monoclinic hafnium dioxide, interstitial Mo, charge +1, spin 1/2, about C1 symmetry, nucleus: Mo with 6 O at 2.10 to 2.23 Å and 3 Hf at 2.58 to 2.70 Å, part of the defect and with the most spin by DFT-HSE06 (remark: transition-metal guests' couplings missed their lab check; the orbital term is left out, and may be large) -> principal ⁹⁵Mo hyperfine value (smallest in size) -3.82 MHz, principal ⁹⁵Mo hyperfine value (middle in size) -20.5 MHz, principal ⁹⁵Mo hyperfine value (largest in size) -71.8 MHz, core-polarization part of the isotropic ⁹⁵Mo hyperfine coupling 13.7 MHz